Computed values

* B8 magnesium telluride: r2SCAN+rVV10 density 4.85 g/cm³, energy above competing phases 23 meV/atom, cohesive energy 3.17 eV/atom; vs measured: MgTe (phase not stated): cohesive energy 571 kJ/mol (heats of formation); MgTe (wurtzite, P63mc): density 3.86 g/cm³ (calculated (X-ray) density)